When conduction-band electrons in orthorhombic strontium bismuth oxide (Sr₂Bi₂O₅) (Pnma, no. 62) is calculated with r2SCAN with spin–orbit coupling, the Seebeck coefficient (1e+18 cm⁻³ doping, 300 K) is -595 μV/K, the Seebeck coefficient (1e+19 cm⁻³ doping, 300 K) is -398 μV/K, the Seebeck coefficient (1e+20 cm⁻³ doping, 300 K) is -211 μV/K and the Seebeck coefficient (1e+21 cm⁻³ doping, 300 K) is -56 μV/K.

We ran r2SCAN with spin–orbit coupling on SrB6 (Pm-3m) (remark: The undoped crystal's own electrons and holes change the coefficient by 10 μV/K or more up to 10¹⁹ per cm³ at 300 K, up to 10²⁰ at 600 K and up to 10²⁰ at 900 K, and the second set's often at heavier doping and lower temperature too. Those values hang on the gap, and on giving electrons and holes the same relaxation time. r2SCAN usually makes a gap too narrow. HSE06 gives these bands a gap of 0.41 eV) and found that its S_undoped(300 K) with DOS scattering is -60 μV/K, its S_undoped(600 K) with DOS scattering is -66 μV/K and its S_undoped(900 K) with DOS scattering is -74 μV/K.

When MgAgAs-type ErPtSb is calculated with HSE06, the ni at 600 K is 2.9e+16 per cm³ and the ni at 900 K is 7.8e+17 per cm³.

When monoclinic ordered SnSe₀.₂₅S₀.₇₅ (Pm, no. 6) (evaluated at temperature T = 300 K) is calculated with r2SCAN+rVV10, the frequency below which phonons contribute 50% of κL is 38 cm-1 and the frequency below which phonons contribute 90% of κL is 98 cm-1.